crystal & symmetry & case & method & remark & result & observed \\
\hline
MgO & #156 & on the lattice of ZnO & G0W0+BSE & - & E$_{b}$^exc of the direct-exciton ground state 0.698 eV; lowest bright exciton energy 6.097 eV; refractive index n at 589 nm with electron-hole interaction 1.653 & unstrained MgO (Fm-3m): exciton binding energy 89 meV, refractive index 1.736 (mean index) \\
B$_{7}$N$_{6}$As & #160 & - & DFT-HSE06 & - & volume 7.2 Å^3/atom & - \\
B$_{2}$AsP & #160 & 4 + 4 superlattice & PET-OMat-S (machine-learned potential) & - & volume 12.9 Å^3/atom & - \\
Nb4Rh & I4/m & - & DFT-HSE06 & - & DOS near E$_{F}$ (about ±0.2 eV) 0.515 states/eV per atom & - \\
Cs$_{2}$InSb & #38 & - & DFT-HSE06 & - & formation energy -0.39 eV per atom & - \\
Tl2H2TeSe & P-1 & - & N12 & doubtful: it includes the strain energy of another functional's geometry & enthalpy of mixing ΔH$_{mix}$ from the P$\bar{1}$ end members TlHSe and TlHTe 2.220 meV atom⁻¹ & - \\
ordered PbS$_{0.5}$Se$_{0.5}$ & #166 & - & DFT-PBEsol & - & bulk modulus B$_{0}$ 57 GPa & - \\
HgZn$_{4}$STe$_{4}$ & #160 & -0.5% uniaxial strain along [1-100] & PET-MAD-S 1.6 (machine-learned potential) & - & lowest optical phonon frequency at Γ (imaginary shown as negative) 21.64 cm-1 & - \\